Crystal	Symmetry	Case	Functional	Result	expt.
Mg₂Zn₄S₂TeSe₃	C2	-	GGA-PBEsol	calculated electronic band gap 1.43 eV	-
CdZn₃Hg₂S₅Se	Cm	(001)-plane biaxial strain: +1.2%	HSE	softest optical mode frequency at q = 0 (negative if unstable) 22.72 cm⁻¹	-
Hf₂TaCN₂	I4mm	-	r²SCAN	mean atomic volume 11.5 A^3/atom	-
Zn₅Se₃STe	Cm	under biaxial strain of +2% in the (001) plane, other dimensions fixed	evGW0@r²SCAN	calculated electronic band gap 2.32 eV	-
CaRuPb2O6	R-3	-	HISS	calculated electronic band gap 0.00 eV	-
Hf₂SnS₄Se₂	Cm	-	HSE06+D3(BJ)	softest optical mode frequency at q = 0 (negative if unstable) 50.97 cm⁻¹	-
Zr3SSe5	P3m1	-	r²SCAN0	calculated minimum vertical band gap 2.599 eV	-
Sn₂Ge₃S₂Se₃	R3m	uniaxial strain ∥ [0001]: -2.25%	HSE	mean atomic volume 23.8 A^3/atom	-
TiSnSeTe₃	P3m1	-	MS1	density of states N(E) averaged over approximately EF ± 0.2 eV 0.520 states/eV per atom	-
YRhS	F4̄3m	-	GGA-PBEsol	K0 118 GPa	-
Hg₃GeSe₄	C2	-	HSE06+D3(BJ)	K0 21 GPa	-
GeC	R3̄m	under biaxial strain of -1.5% in the (0001) plane, other dimensions fixed	HSE	calculated minimum vertical band gap 3.063 eV	-
LaRhP	I4₁md	uniaxial strain ∥ [110]: -2.4%	HISS+SOC	calculated electronic band gap 0.00 eV	unstrained LaRhP (I41md): band gap = 0 eV (a metal, no gap)
CsK3H4	I4/mmm	-	PET-OMat-S+D3(BJ) (machine-learned potential)	c44 8.16 GPa; Poisson's ratio (Voigt–Reuss–Hill average) 0.211; isotropic aggregate VP 3.534 km/s; S-wave velocity of the polycrystalline material 2.139 km/s; Debye characteristic temperature from elastic data 242.0 K	-
Ga3AlSb2As2	Pm	-	GGA-PBEsol	mean atomic volume 25.6 A^3/atom	-
Li₅InF₈	I4̄m2	-	HSE	formation enthalpy -2.90 eV atom⁻¹	-